The (11-20) surface of LiGeSi (R3m) (5.8 Å film) was studied in r²SCAN+D3(BJ)-ATM, where its work function equals 4.11 eV.
A nanosheet of ordered InBr₀.₅I₀.₅ (Amm2) (1L) was studied in DFT-LDA, where its ΔEf equals -0.72 eV/atom.
In the lab, NaCl (Fm-3m) shows an ionisation energy of 8.54 eV (photoelectric threshold). Within SCAN, the (001) surface of rock-salt NaCl (Fm-3m) (11.2 Å film) is found to have an E_vac − E_VBM of 7.07 eV.
Ta₄Nb₂CN₂ (P1) was studied in GGA-PBE (remark: doubtful: it includes the strain energy of another functional's geometry), where its ΔEf equals -0.92 eV/atom.
Within r2SCAN meta-GGA, La incorporated on the Mg sublattice (site 1 of 2) in MgZn₂O₃ (P3m1) (site fraction 1/6) is found to have a substitution energy E_sub of 0.57 eV.
ordered Ta₁.₅Nb₁.₅Sn (Pmm2) was studied in GGA-PBEsol (remark: doubtful), where its average DOS within approximately ±0.4 eV of the Fermi level equals 0.958 states/eV per atom.
Within DFT-LDA, a sheet of rhombohedral BiI3 (R-3) (2 layers) is found to have a CBM effective mass of 0.39 m₀.
A neutral vacant Pb site in Ba₃HfPb₂O₉ (P4/mmm) (30 atoms per supercell) was studied in GGA-PBE (remark: doubtful), where its average DOS within approximately ±0.4 eV of the Fermi level equals 0.590 states/eV per atom.
Within GGA-PBEsol, the (001) surface of RuO2 (P42/mnm) (4.6 Å film) is found to have an average distance from each atom to its closest neighbor of 1.863 Å, a vertical distance between the film's topmost and bottommost nuclei of 2.948 Å and a shortest interatomic distance of 1.841 Å.
Within SevenNet-0 (machine-learned potential), Pb₄SnS₂Se₃ (R3̄m) is found to have a single-crystal elastic constant C44 of 33.21 GPa, a ν_VRH of 0.308, a polycrystalline longitudinal elastic wave velocity vl of 3.155 km s⁻¹, a shear sound speed (polycrystalline) of 1.662 km s⁻¹ and a θD from the mean sound velocity of 181.3 K.
The (100) surface of MnPBr (Pca2₁) (5.8 Å thick) was studied in GGA-PBE (remark: not the ground state), where its average distance from each atom to its closest neighbor equals 2.330 Å, its vertical distance between the film's topmost and bottommost nuclei equals 5.375 Å and its shortest interatomic distance equals 2.182 Å.
In experiments on SiO2 (amorphous), the ionisation energy is 9.4 eV. The (010) surface of SiO₂ (Cc) (8.7 Å thick) was studied in r2SCAN meta-GGA, where its E_vac − E_VBM equals 6.71 eV.
The (001) surface of BC8 Si (hydrogen-terminated film, 10.0 Å thick) was studied in GGA-PBE, where its electron affinity χ equals 3.89 eV.
Within DFT-LDA, the (100) surface of YSc₂InN₄ (I4̄m2) (11.5 Å thick) is found to have an electron affinity χ of 2.88 eV.
A neutral vacant Ta site in TaSbO₅ (C2/m) (28 atoms per supercell) was studied in r2SCAN meta-GGA, where its maximum local spin moment equals 0.897 Bohr magnetons.
Within GGA-PBE, a nanosheet of Hf₃Se₄STe is found to have an electron affinity χ of 4.87 eV.
The (11-20) surface of InGa2Al2As5 (R3m) (8.1 Å film) was studied in DFT-LDA, where its specific surface energy equals 0.76 J/m².
Within HSE06 hybrid DFT, the (112̄0) surface of Pb₃CdS₄ (R3̄m) (4.1 Å thick) is found to have a computed band gap Eg of 2.79 eV.
The (112̄0) surface of GaAlNAs (R3m) (7.2 Å thick) was studied in GGA-PBE, where its specific surface energy equals 0.22 J/m².
Within r2SCAN meta-GGA, As substituting for Sn in CdB4Sn (Pmmm) (25% As) (remark: doubtful) is found to have an average DOS within approximately ±0.4 eV of the Fermi level of 0.308 states/eV per atom.
Within RPBE, AlB2-type ZrB₂ (P6/mmm) is found to have a computed band gap Eg of 0.00 eV.
Within GGA-PBEsol, Li₈Cd₄Sn₃Pd (Pm3̄m) is found to have a volume of 17.1 Å3/atom.
The (101̄0) surface of NbMo₂ (P3̄m1) (7.7 Å thick) was studied in r2SCAN meta-GGA, where its average DOS within approximately ±0.2 eV of the Fermi level equals 0.776 states/eV per atom.
Within GGA-PBEsol, WMo₂ (I4/mmm) is found to have a cell length a of 3.136 Å, a c of 9.417 Å, a ρ of 13.48 g/cm^3, an average distance from each atom to its closest neighbor of 2.717 Å and a shortest interatomic distance of 2.717 Å.